Computed values

We ran PET-OMAD-S (machine-learned potential) on InGa2Al2Sb5 (Cm) (+1.6% biaxial strain in the (010) plane) and found that its volume is 30.6 A^3/atom.
When TaW2MoS8 (Pmm2) is calculated with r²SCAN+rVV10, the formation energy is -1.06 eV atom⁻¹.
We ran r²SCAN+D3(BJ) on PbCdSSe (R3m) and found that its effective mass of electrons is 0.22 m0.
When Ba2AlTaO6 (Fm-3m) (started as C2/m) is calculated with RPBE, the energy relative to the Fm-3m phase is 0.01 meV atom⁻¹, the Poisson's ratio (Hill) is 0.240, the polycrystalline longitudinal sound velocity is 6.140 km/s, the speed of sound (shear waves, polycrystal) is 3.592 km/s and the Debye temperature derived from elastic moduli is 501.0 K.